OH-terminated α-cristobalite SiO2(101) with 4.9 single Si-OH groups per nm², band of the torsion of OH bonded to B (mixed with the skeletal bend at B bonded to three O; the lower in wavenumber of 2 such; 2 modes per cell) at the reacting site before the step B-O-H* + Hf(NMe2)4 → B-O-Hf(NMe2)3* + HNMe2 (earlier: BCl3 binds at O-H and loses Cl as HCl, then H2O replaces the grafted group's Cl with OH, releasing HCl (twice)), cell area 1.6 nm²
functional: r2SCAN+rVV10
remark: not checked against measurements; less sure, as it couples to atoms that were held
integrated IR absorption intensity per cell, polarised along the surface normal: 92 km/mol

baddeleyite-type hafnium oxide, Si–W complex (Si(Hf)–W(Hf)), charge -1, spin 1/2, about C1 symmetry, nucleus: Hf with 7 O at 2.05 to 2.26 Å, 3.37 Å from the atom with the most spin
functional: r2SCAN on HSE06 geometries
remark: hardly checked against measurements for such a metal; may be spin-contaminated; the isotropic part lacks core polarization
isotropic hyperfine coupling constant of ¹⁷⁷Hf: 26.7 MHz
axial part (A∥ − A_iso)/2 of the ¹⁷⁷Hf hyperfine tensor: -0.67 MHz

a-Ga-Zn-O (cation ratio Ga:Zn = 5:1), O atom (bonded to 3 Ga; 3.87 Å from the defect) at interstitial H (charge +1; as a hydroxyl; nearest metals Ga at 2.3 Å, Ga at 2.4 Å, Ga at 2.6 Å, Zn at 2.6 Å and Ga at 3.1 Å)
functional: DFT (r2SCAN)
remark: such values missed their lab check; a learned potential made the glass
¹⁷O C_Q: 5.33 MHz
quadrupolar asymmetry: 0.28

ZrO2 (polar orthorhombic, No. 29) doped with Mg and Mo on 6.25% and 6.25% of the cation sites respectively, zero external stress, single Zr28Mg2Mo2O64 SQS cell, concerted ferroelectric switching by O migration across the cation layers via Pbcm
functional: DFT (LDA)
remark: the same calculation in r2SCAN+rVV10 missed its lab check; real films switch at far lower fields
intrinsic coercive field from max. dE/dP along the path, forward switching: 13.9 MV/cm
backward intrinsic coercive field (maximum-slope estimate from the switching path): 12.9 MV/cm